| Compound | Space group | Method | Result | observed |
|---|---|---|---|---|
| Er2Cl3 | C2/m | vdW-DF3-opt2 | E_form -2.03 eV/atom | - |
| BaGeN2 | I-42d | r2SCAN+rVV10 | total magnetic moment per atom 0.00 μB/atom | - |
| Rb₂CrF₄ | I4/mmm | r2SCAN+U | calculated VBM–CBM gap 0.38 eV | - |
| ScBeAlC₂ | P3m1 | DFT (r2SCAN) | calculated minimum direct energy gap 1.86 eV | - |
| K₂FeF₅ | C2/m | a test of r2SCAN+U's magnetic order (no splitting calculated) | HSE06 mean altermagnetic band splitting 0.000 eV | - |
| (PH₄)(PHF₂)₂(PO₂F₂) | C2 | r2SCAN+rVV10 | mass per unit volume 2.05 g/cm³; E_hull (compound itself excluded from the hull) 125 meV/atom; energy of cohesion 3.61 eV/atom | - |
| Cs₂CeCl₆ (dicesium cerium hexachloride) | Fm3̄m | r2SCAN+rVV10 | E_form -2.42 eV/atom | Cs2CeCl6 (phase not stated): formation enthalpy = -1974.1 kJ/mol (298 K) |
| Mg₂FeCo₃ | P6₃/mmc | DFT (PBE) | total magnetic moment per atom 1.04 μB/atom | - |
| CsCrWCl6 | Cm | r2SCAN+U+rVV10 | largest atom-resolved magnetic moment 3.41 Bohr magnetons; magnetisation μ_0M 0.00 T; E(lowest non-FM order) − E(FM) -107.5 meV per magnetic atom | - |
| Pb₂CdF₆ | I4/mmm | optB86b-vdW | total magnetic moment per atom 0.00 μB/atom | - |
| ScRuRhAl | F4̄3m | DFT (PBE) | E_form -0.82 eV/atom | - |
| VCo | Pm3̄m | DFT (r2SCAN) | E_form -0.15 eV/atom | - |